a single Sn adatom on monolayer WS2
functional: PBEsol
remark: the same calculation in r2SCAN+rVV10 missed its lab check on barriers
adatom migration barrier for hopping in the most favorable direction: 0.233 eV

amorphous indium gallium oxide with an atomic In:Ga ratio of 3:1, O atom (bonded to 2 In and 1 Ga at 1.90 to 2.14 Å), non-defective cell, melt-quench realization 8
functional: LAK on r²SCAN geometries
remark: such values missed their lab check; a learned potential made the glass
¹⁷O quadrupole coupling constant (C_Q): 3.89 MHz

perovskite-phase SrZrO3 with 1 zinc substituted for zirconium and 1 oxygen vacancy for every 8 formula units, most favorable arrangement found, cell and ions relaxed, space group P1, pseudo-cubic axes with a ≤ b ≤ c, monodomain fixed-strain response at 0 K
functional: r²SCAN+rVV10 with PBEsol's Born charges and ε∞
remark: this method missed its lab check
average total (electronic + ionic) dielectric constant: 29.3
a-axis static dielectric constant: 31.5
εb(0): 28.6
static permittivity εc: 27.8

Cu2Al3 (P-3m1), free-standing 0.78 nm thick (10-10) film, 7 atomic layers, both faces Al-terminated, 300 K, current along [1-210], by projection on atomic spheres
functional: r2SCAN
proportion of the total ballistic conductance G_bal in atomic plane 1 from the top (a plane of aluminum): 11.3 %
fraction of the ballistic conductance carried by layer 2 from the top (Al/Cu): 20.0 %
fraction of the ballistic conductance carried by layer 3 from the top (Al/Cu): 15.7 %
proportion of the total ballistic conductance G_bal in atomic plane 4 from the top (a plane of aluminum): 5.9 %

H-passivated 4H-SiC(0001), reaction SiH4(g) + H* → SiH3* + H2(g) (exchange with a surface group; the molecule's Si atom gives one of its own H atoms to the leaving group, and takes the surface's) at a surface Si atom, lateral cell area of 0.98 nm²
functional: rev-vdW-DF2//r²SCAN+rVV10
remark: not checked against measurements; the path's product lies well above the lowest
Ea,rev (from adsorbed products): 0.47 eV

wurtzite GaN (P63mc), Cd on Ga's site next to Mn on Ga's site, charge -1, spin 2, about Cs symmetry, nucleus: Ga with 4 N at 1.91 to 1.95 Å, 3.21 Å from the atom with the most spin, mean of 2 alike
functional: HSE06
remark: the isotropic part lacks core polarization
A_iso(⁶⁹Ga): 10.4 MHz
axial hyperfine coupling constant b of ⁶⁹Ga (with A∥ = a + 2b): 0.74 MHz

amorphous oxide with a metal composition of In:Ga:Zn = 3:2:1, H atom (neighbours Ga at 1.63 Å (which has 4 O), In at 1.84 Å (4 O); nearest O at 2.34 and 2.35 Å) at an O vacancy with one H 3.1 Å away (charge 0; as H on metal; the missing O was bonded to 2 In and 2 Ga; the metals nearest to the vacant site are Zn at 2.2 Å, In at 2.2 Å, In at 2.3 Å, In at 2.5 Å and Ga at 3.6 Å)
functional: HSE06 on r²SCAN geometries
remark: a learned potential made the glass; it may ionize in a larger cell; this form is never the stable one in HSE06
Ns↑ − Ns↓ in the atom's PAW sphere: 0.007 electrons

α-cristobalite SiO2(101) with 4.9 Q³ silanols/nm², C atom (in a molecule with no bond to the surface; bonded to 3 H and Si; one of 3 alike) of intact adsorbed SiMe3(OH), surface coverage 0.61 nm⁻²
functional: r²SCAN ΔSCF on r²SCAN+rVV10 geometries
remark: not checked against measurements
core-level C 1s binding-energy shift (relative to C bonded to 3 H and Si in gaseous SiMe3(OH)): 0.10 eV
initial-state part of the C 1s shift (relative to C bonded to 3 H and Si in gaseous SiMe3(OH)): 0.61 eV
final-state (screening) part of the C 1s shift (relative to C bonded to 3 H and Si in gaseous SiMe3(OH)): -0.51 eV

(0001) surface of β-Si3N4 bearing 6.0 NH2 and 6.0 NH per square nanometer, band of the twist of NH2 bonded to Hf and N (mixed with the rock of NH2 bonded to Hf and N; bend of NH bonded to Hf and N; one mode per cell) at the reacting site after the step N-HfCl3* + N2H4 → N-HfCl2(NHNH2)* + HCl (earlier: HfCl4 binds at N-H and loses Cl as HCl), A_cell = 1.5 nm²
functional: r²SCAN+rVV10
remark: the product may have lower forms
participation of the named motion in the band: 49 %

surface-fluorinated monoclinic HfO2(-111) (F coverage: 18.3 atoms/nm²), reaction Hf* + F* + iPrOH(g) → Hf(OiPr)* + HF(g) at a top Hf atom (originally bonded to 6 F; already out on the surface, 6.3 Å from its lattice site), restructured surface, 1.31 nm² supercell
functional: rev-vdW-DF2//r²SCAN+rVV10
remark: not checked against measurements; a state may be metastable; the surface has many rebuilt forms, and lower ones may exist; the surface is metastable, as it has a lower form
reaction energy of the ligand uptake step: 0.37 eV

bare (111)-oriented iridium surface, Cl atom (bonded to 3 Ir of the surface) of the adsorbed product of the step WCl5 → WCl4* + Cl*, surface coverage 0.98 nm⁻²
functional: r²SCAN ΔSCF on r²SCAN+rVV10 geometries
remark: its lab check passed, but had no case like this; the product may have lower forms
binding energy of the Cl 2p3/2 photoemission line (zero at the Fermi level, calibrated using one measured line): 198.63 eV

the aqueous cleavage of the Ti-N bond of Ti(OOH)(OH)2-NHTi(OH)3 (a cluster model of titanium nitride in peroxide) by OH⁻, 3 further explicit waters, etchant at 1 mol/L, hydrolysis
functional: LC-ωPBE-D3(BJ)/SMD//B3LYP-D4
remark: this method missed its lab check; includes the metal's uptake of water; the metal may hold too few waters; forms with a further bridge, which can be much lower, were left out
complexation free energy at 25 °C (reactant complex minus separated reactants): -43.2 kJ mol⁻¹

hexagonal lanthanum(III) oxide, hafnium atom occupying a lanthanum lattice site paired with the lanthanum vacancy (Hf_La–V_La), charge -3, spin 1/2, about C1 symmetry, nucleus: La with 7 O at 2.32 to 2.76 Å, 6.77 Å from the atom with the most spin
functional: HSE06
remark: not fully relaxed; probably depends on the cell's size
Voronoi spin population of the atom: 0.005 electrons
atomic d spin population ρd (PAW sphere): 0.003 electrons
f-electron spin density integrated over the atomic PAW sphere: 0.002 electrons

ZB gallium monoarsenide, boron atom occupying a gallium lattice site paired with antisite gallium on the arsenic sublattice (B_Ga–Ga_As), ground-state structure at each charge state q
functional: DD-r²SCAN
remark: the spin is unsure
lowest principal elastic dipole moment at charge 0 (positive sign: defect expands the lattice): -11.3 eV
middle principal value of the elastic dipole tensor Pij at q = 0 (positive = expands the crystal): -4.6 eV
highest principal component of the elastic dipole tensor, P_max (charge state 0, positive for expansion of the host): -2.5 eV

α-germanium, substitutional arsenic paired with substitutional silicon (As_Ge–Si_Ge), at the measured lattice, charge +1, C3v symmetry, local vibrational mode: the highest of 2, 2-fold degenerate
functional: r2SCAN
kinetic energy distribution (KED) fraction for the Si atom in the defect: 0.80
largest single-atom fractional contribution to the mode kinetic energy among the 3 Ge neighbors 2.41 Å away from the Si of the defect: 0.06
kinetic energy fraction of the mode localized on the 2nd largest contributor of the 3 Ge neighbors at 2.41 Å from the defect Si: 0.06
fraction of the mode's kinetic energy on a Ge atom 2.41 Å from the defect's Si atom (3rd largest fraction among 3 such atoms): 0.06

bare monoclinic ZrO2(-111), F atom (in C4F4; bonded to C; F-C 1.35 Å; one of 2 alike) of reacted hexafluorobutadiene (split into C4F4 (on O and Zr) and 2 × F (on Zr)), coverage 0.75 per nm²
functional: r²SCAN ΔSCF on r²SCAN+rVV10 geometries
remark: not checked against measurements; other products may be lower
core-level F 1s binding-energy shift (relative to F bonded to C in gaseous C4F6, a weighted mean over 6 such atoms): -2.17 eV
initial-state part of the F 1s shift (relative to F bonded to C in gaseous C4F6, a weighted mean over 6 such atoms): -0.64 eV
final-state (screening) part of the F 1s shift (relative to F bonded to C in gaseous C4F6, a weighted mean over 6 such atoms): -1.53 eV

carbon (C) (#227), substitutional yttrium (Y_C), in the q = +1 charge state
functional: r2SCAN
remark: rough, as its electronic state depends on the k-points; rough, as a distortion around the defect is nearly unstable; its structure depends on the supercell's size
minimum principal value of the onsite force-constant tensor Φii of the yttrium atom: 21.1 eV/Å²
Y self-force constant in the principal direction of intermediate stiffness: 22.3 eV/Å²
on-site IFC of Y (stiffest axis): 61.7 eV/Å²

rutile (titanium(IV) oxide), fluorine atom occupying an oxygen lattice site paired with a fluorine atom occupying an oxygen lattice site (F_O–F_O), charge 0, spin 1, about C2 symmetry, nucleus: Ti with 6 O at 2.00 to 2.03 Å, with the most spin, mean of 2 alike
functional: PBEsol on HSE06 geometries
remark: not checked against measurements
⁴⁷Ti quadrupolar coupling constant: 11.6 MHz

amorphous In-Zn oxide (In:Zn = 1:1), O atom (bonded to 2 In and 1 Zn at 1.89 to 2.12 Å), defect-free, quenched sample 6
functional: LAK on r²SCAN geometries
remark: such values missed their lab check; a learned potential made the glass
¹⁷O quadrupole coupling constant (C_Q): 3.80 MHz

o-hafnium dioxide (#29), silicon atom occupying a hafnium lattice site paired with a titanium atom occupying a hafnium lattice site (Si_Hf–Ti_Hf), charge -3, spin 3/2, about C1 symmetry, nucleus: Ti with 7 O at 2.19 to 2.40 Å, part of the defect and with the most spin
functional: PBEsol on HSE06 geometries
remark: not checked against measurements; a state with opposed spins is lower; the ground state is unsure; the electron may be partly the host's own
⁴⁷Ti quadrupolar coupling constant: -24.0 MHz

zinc-blende InP (F-43m), Se on P's site next to a vacancy of P, charge +1, spin 1/2, about C1 symmetry, nucleus: Se with 4 In at 2.67 to 3.10 Å, part of the defect, 6.17 Å from the atom with the most spin
functional: r²SCAN on HSE06 geometries
remark: this charge is never the stable one; the isotropic part lacks core polarization; in a test radical the isotropic part was over 25% off the all-electron value
isotropic part of the ⁷⁷Se hyperfine interaction: 136 MHz
anisotropic ⁷⁷Se hyperfine coupling constant b (A∥ = a + 2b): 4.89 MHz

h-boron nitride (#194), beryllium atom occupying a boron lattice site (Be_B), at the measured lattice, charge -1, atom: N with 2 B at 1.40 Å and 1 Be at 1.55 Å, 1.5 Å from the defect
functional: PBEsol ΔSCF on r²SCAN geometries
remark: such values missed their lab check
N 1s XPS chemical shift relative to the defect-free host: -2.42 eV

amorphous gallium zinc oxide with an atomic Ga:Zn ratio of 1:2, Zn atom (bonded to 4 O; 3.89 Å from the defect) at interstitial H (charge +1; as a hydroxyl; nearest metals Zn at 2.4 Å, Zn at 2.5 Å, Ga at 2.6 Å, Zn at 2.7 Å and Ga at 3.4 Å)
functional: r2SCAN
remark: not checked against measurements; a learned potential made the glass; includes a lasting rearrangement of the glass; without the cell's charged background, about 0.2 eV higher per unit of positive charge; with the core hole its sign may differ
Zn 1s BE shift (initial state only) vs. mean Zn BE of the defect-free film: 0.47 eV
initial-state Zn 1s core-level shift (CLS) from the same atom's binding energy in the pristine structure: 0.00 eV

zinc-blende BP (F-43m), interstitial Au
functional: HSE06
remark: a lower state may be missing; not converged with the cell's size; spin-orbit coupling matters here, and is left out; less sure for a partly filled d or f shell; a charge may not be stable; this method missed its lab check
ε(−/0) − Ev: 1.59 eV
Ec − ε(−/0): 0.37 eV